formula, symmetry, functional, result, experimental value
BiSb3Se2S4, Pm, rev-vdW-DF2, "mass per unit volume 5.552 g/cc; mean nearest-neighbour (NN) spacing 2.739 Å; unit-cell edge length a 6.911 Å; unit-cell edge length b 3.986 Å; cell parameter along the c axis 18.85 Å; ∠(a, c) of the conventional cell 97.50 deg", -
Fe7Co5Pt2, Cmmm, PBE, mass per unit volume 10.28 g/cc; mean nearest-neighbour (NN) spacing 2.474 Å; unit-cell edge length a 4.129 Å; unit-cell edge length b 30.06 Å; cell parameter along the c axis 2.801 Å; average distance from Pt to its 14 nearest neighbors 2.804 Å, -
BiAsSb6Se12, Pm, PBE+D3(BJ), "mass per unit volume 6.261 g/cc; mean nearest-neighbour (NN) spacing 2.790 Å; unit-cell edge length a 6.960 Å; unit-cell edge length b 4.006 Å; cell parameter along the c axis 18.81 Å; ∠(a, c) of the conventional cell 97.05 deg", -
TaZr3C4, Pm-3m, PBEsol, mass per unit volume 8.541 g/cc; mean nearest-neighbour (NN) spacing 2.303 Å; unit-cell edge length a 4.606 Å; average distance from Ta to its 6 nearest neighbors 2.303 Å; average distance from Zr to its 6 nearest neighbors 2.303 Å, -
Be3ZnSTe3, R3m, PBE, mass per unit volume 4.781 g/cc; mean nearest-neighbour (NN) spacing 2.321 Å; unit-cell edge length a 7.915 Å; cell parameter along the c axis 9.743 Å; average distance from Te to its 4 nearest neighbors 2.492 Å, -
LaCa4Sr3, Im-3m, PBEsol, mass per unit volume 2.715 g/cc; mean nearest-neighbour (NN) spacing 3.822 Å; unit-cell edge length a 8.826 Å; average distance from Sr to its 8 nearest neighbors 3.822 Å; average distance from La to its 8 nearest neighbors 3.822 Å, -
MnS (manganous sulfide), I4/mmm, PBEsol, mass per unit volume 4.771 g/cc; mean nearest-neighbour (NN) spacing 2.472 Å; average distance from Mn to its 6 nearest neighbors 2.474 Å, MnS (Fm-3m): density 4 g/cm³ (green form)
L10 AuPd, -, PBEsol, mass per unit volume 16.04 g/cc; mean nearest-neighbour (NN) spacing 2.810 Å; average distance from Pd to its 12 nearest neighbors 2.811 Å; average distance from Au to its 12 nearest neighbors 2.811 Å, -